DFT results

Si3GeO8 (Pmmm) | r²SCAN | cell volume per atom: 8.2 Å^3/atom
TiCoPtGa (I-4m2), at 4 GPa | PBEsol+SOC | density of states N(E) averaged over approximately EF ± 0.2 eV: 0.482 states/eV per atom
ThSi2-type YSi2 (I41/amd) | MS0 | density of states N(E) averaged over approximately EF ± 0.2 eV: 0.333 states/eV per atom
InBAl3N5 (R3m) | PBEsol | computed bandgap energy: 1.09 eV
Tl3In2Cl2Br3 (Cm), -1.2% biaxial strain in the (001) plane | HSE06 (remark: without LO-TO splitting) | highest-frequency Γ mode without LO–TO splitting: 120 cm⁻¹
Sr2CdSb2 (Cmc2_1) | r²SCAN | heat of formation: -1.04 eV/atom
Y2HfTi3Ir4 (C222), -1.6% uniaxial strain along [100] | HSE06 | computed bandgap energy: 0.00 eV
Ti6Mo2Cu3Ni (I4mm) | PBEsol (remark: doubtful: the cell and its end members may not have kept one structure) | formation energy referenced to the P4/mmm phases of Ti3MoCu2 and Ti3MoNi2: 2.099 meV per atom
In2NAs (P-4m2), -1.6% biaxial strain in the (001) plane | HSE06 | computed bandgap energy: 0.00 eV
TaSnSi2CGe3 (Cm) | r²SCAN (remark: without LO-TO splitting) | highest-frequency Γ mode without LO–TO splitting: 789 cm⁻¹
Mn4Ru2Al3Ga3 (I4/mmm) | HSE06 (remark: doubtful: it relaxed to a cell whose proportions differ from the given one's by over 8%) | computed bandgap energy: 0.00 eV
MoGaO4 (I4_1md) | PBEsol | polycrystalline shear wave velocity: 3.804 km s⁻¹ | elastic Debye temperature θD: 578.4 K